Simulation summary

| Compound | Case | Functional | Remark | Result |
|---|---|---|---|---|
| cyclo[CH(SiH₃)CHCHCHCH]* → cyclo[CH(SiH₂)CHCHCHCH]* + H* over Si-terminated HfSi(210) in the b < c < a axis setting | - | optB88-vdW//rev-vdW-DF2 | not checked against measurements | reaction energy at infinite separation of the adsorbed species 0.22 eV |
| surface reaction H₂O* + Cl* → HCl* + OH* on NiSi(010) (setting b < a < c) with a mixed Ni/Si surface termination | - | r2SCAN+rVV10//rev-vdW-DF2 | not checked against measurements | reaction energy at infinite separation of the adsorbed species 0.60 eV |
| hydroxylated (101) face of α-cristobalite (SiO₂) bearing 4.9 Q³ silanols per nm² | etch step (*O)2(*S)SiF + HF(g) + NH3(g) → (*O)2SiF2 + *SH + NH3(g) (HF breaking the Si-S back bond, with NH3 as the proton's relay; S in place of one of the site's O neighbours), A_cell = 1.63 nm² | HSE06-D3(BJ)//r2SCAN+rVV10 | not checked against measurements | reaction energy from separated reactants to separated products -0.01 eV; ΔE_rxn (separated reactants → separated products, best site found) -0.05 eV; ΔE_rxn from isolated reactants to adsorbed products (before desorption) -0.76 eV; desorption energy E_des of the volatile product 0.75 eV |
| SiCl₂I₂* → SiClI₂* + Cl* on Co/Si-terminated CoSi₂(110) | - | RPBE//rev-vdW-DF2 | not checked against measurements | reaction energy at infinite separation of the adsorbed species -0.80 eV |
| HCOOH* → HCOO* + H* on Ru(0001) already carrying 5.9 × 10¹⁴ CO/cm² | slab cell with a surface area of 1.02 nm² | RPBE//rev-vdW-DF2 | not checked against measurements | reaction energy at infinite separation of the adsorbed species -0.95 eV |
| the reaction Zr(CH3)Cp2* → Zr(CH3)(Cp)* + (Cp)* on Al-terminated D023-ZrAl3(110) | - | optB88-vdW//rev-vdW-DF2 | this method puts whole depositions too far uphill | reaction energy at infinite separation of the adsorbed species -0.29 eV |
| reaction SiH3SiH2* → SiH3* + SiH2* on Ni-terminated δ-Ni2Si(100) (axes b < a < c) precovered with 13.4 Si per nm² | slab cell with a surface area of 1.05 nm² | optB88-vdW//rev-vdW-DF2 | not checked against measurements; the surface itself rearranges | reaction energy at infinite separation of the adsorbed species -0.31 eV |
| a-HfSiO₄ | reaction Si-O + NH3 → Si-NH2 + H-O of one molecule with one Si-O bond, single typical site: bond length 1.62 Å, Si under attack with 4 O neighbors, departing O with 2 Si neighbors and a bond angle of 133° | r2SCAN+rVV10 | this method missed its lab check on reaction energies; a learned potential made the glass; other bonds change too; the search is unsure in glasses with a metal; the search may have missed a lower form | energy of the product minus that of the free molecule plus the empty glass -0.61 eV |
| amorphous TiO2 | reaction Ti-O + HCl → Ti-Cl + H-O of one molecule with one Ti-O bond, lowest found in a search over such bonds | r2SCAN+rVV10 | this method missed its lab check on reaction energies; a learned potential made the glass; the search is unsure in glasses with a metal; the attacked bond doesn't fully break | energy of the product minus that of the free molecule plus the empty glass -0.59 eV |
| HCOOH* → COOH* + H* on Mo(110) already carrying 2.7 × 10¹⁴ N(CH₃)₂/cm² | slab cell with a surface area of 1.12 nm² | r2SCAN+rVV10//rev-vdW-DF2 | not checked against measurements | reaction energy at infinite separation of the adsorbed species -0.74 eV |
| hydroxylated monoclinic HfO₂(1̄11) surface bearing 2.3 terminal OH and 2.3 bridging OH per nm² | reaction O-H* + ZrBr4 → O-ZrBr3* + HBr (first ligand exchange), A_cell = 1.31 nm² | HSE06-D3(BJ)//r2SCAN+rVV10 | not checked against measurements | overall reaction energy at the most favourable site found (isolated reactants → isolated products) -2.12 eV |
| amorphous SiOCN network in which 11% of the atoms are hydrogen (simulation cell Si₄₀O₄₀N₁₈C₁₀H₁₄) | reaction Si-C + CH3OH → Si-OCH3 + H-C of one molecule with one Si-C bond, avg. over 3 typical bond sites | rev-vdW-DF2 on r2SCAN+rVV10 geometries | the same calculation in r2SCAN+rVV10 missed its lab check on reaction energies; the glass is a bond-switching model | energy of the product minus that of the free molecule plus the empty glass 0.94 eV |
| the reaction CH3CH2I* → CH2CH2I* + H* on Ir(111) precovered with 2.5 Me-amd per nm² | 1.61 nm² cell, Me-amd: N,N'-dimethylacetamidinate | r2SCAN+rVV10//rev-vdW-DF2 | not checked against measurements | reaction energy at infinite separation of the adsorbed species -0.21 eV |
| amorphous GeSe | reaction Ge-Ge + H2O → Ge-OH + H-Ge of one molecule with one Ge-Ge bond, at one 2.5 Å bond picked as typical, with the attacked Ge bonded to 2 Se and 2 Ge, and the leaving Ge to 2 Se and 2 Ge at angles of 92°, 99° and 144° to the bond | rev-vdW-DF2 on r2SCAN+rVV10 geometries | the same calculation in r2SCAN+rVV10 missed its lab check on reaction energies; a learned potential made the glass | energy of the product minus that of the free molecule plus the empty glass 0.80 eV |
| chlorine-passivated Si(100)-2×1 surface with one chlorine atom on each dimer atom | etch step (*Si)2(*SiCl)SiCl + ClF(g) → (*Si)2SiClF + *SiCl2 (ClF breaking the Si-Si dimer bond), A_cell = 1.18 nm² | rev-vdW-DF2//r2SCAN+rVV10 | not checked against measurements; the molecule's second half may instead land elsewhere or escape | product energy minus the sum of the isolated reactant energies -3.53 eV |
| wurtzite ZnO(101̄0), hydroxylated with 3.0 nm⁻² terminal OH, 3.0 nm⁻² bridging OH and 3.0 nm⁻² H₂O | reaction O-H* + BCl3 → O-BCl2* + HCl (first ligand exchange), in-plane supercell area 1.34 nm² | HSE06-D3(BJ)//r2SCAN+rVV10 | not checked against measurements | reaction energy from separated reactants to separated products, best site found -1.31 eV |
| adsorbed SiF₂N(CH₃)₂ splitting into adsorbed N(CH₃)₂ and SiF₂ on the C54-TiSi₂(131) slab (Si/Ti-terminated, axes a < b < c) | - | RPBE//rev-vdW-DF2 | not checked against measurements | reaction energy at infinite separation of the adsorbed species 0.06 eV |
| reaction Cu(Me-amd)* → Cu(CH3NC(CH3)NCH2)* + H* on Al/Cu-terminated η2-CuAl(001) (axes b < c < a) | Me-amd: N,N'-dimethylacetamidinate | rev-vdW-DF2 | this method puts whole depositions too far uphill | reaction energy at infinite separation of the adsorbed species 0.00 eV |
| breakdown of CCHCHCHCC already adsorbed on platinum (111) into CCHCHCHC* and adsorbed C | - | RPBE//rev-vdW-DF2 | not checked against measurements | reaction energy at infinite separation of the adsorbed species -0.21 eV |
| the reaction CC(O)CHCO* → OCCHCO* + C* on Rh(100) | - | r2SCAN+rVV10//rev-vdW-DF2 | not checked against measurements | reaction energy at infinite separation of the adsorbed species -0.67 eV |
| TiF₄* + SiI₃* → TiF₃* + SiFI₃* step on the (0001) surface of Ti₅Si₃ with mixed Si/Ti termination | - | optB88-vdW//rev-vdW-DF2 | this method puts whole depositions too far uphill; the program warned about an electronic state | reaction energy at infinite separation of the adsorbed species 1.74 eV |
| the reaction Ni(tmeda)Cl* → Ni(tmeda)* + Cl* on Al-terminated NiAl(100) | tmeda: tetramethylethylenediamine | r2SCAN+rVV10//rev-vdW-DF2 | this method puts whole depositions too far uphill | reaction energy at infinite separation of the adsorbed species -0.02 eV |
| a-Si₃N₄ with 4.3 NH₂/nm² and 4.3 NH/nm² | etch step (*N)2(*NH)Si(NH2) + HF(g) → (*N)(*NH)SiF(NH2) + *NH (HF breaking the Si-N back bond (to *N)), reacting Si initially has N nearest neighbors at 1.71, 1.71, 1.81 and 1.85 Å and loses its bond to the one at 1.85 Å, 1.16 nm² cell | rev-vdW-DF2//r2SCAN+rVV10 | not checked against measurements; its edge-sharing tetrahedra may be unusually reactive; one patch of a glass that a learned potential made; one site of one small amorphous model; the surface is metastable, as it has a lower form | product energy minus the sum of the isolated reactant energies -1.92 eV |
| a-ZnSnO₃ | reaction Zn-O + HF → Zn-F + H-O of one molecule with one Zn-O bond, at one representative 2.09 Å Zn–O bond, attacked Zn coordinated by 5 O, leaving O by 2 Sn and 1 Zn at 97° and 122° to that bond | rev-vdW-DF2 on r2SCAN+rVV10 geometries | the same calculation in r2SCAN+rVV10 missed its lab check on reaction energies; a learned potential made the glass; other bonds change too; the search is unsure in glasses with a metal; the molecule falls apart with no barrier; the attacked bond doesn't fully break; includes a lasting rearrangement of the glass | energy of the product minus that of the free molecule plus the empty glass 0.79 eV |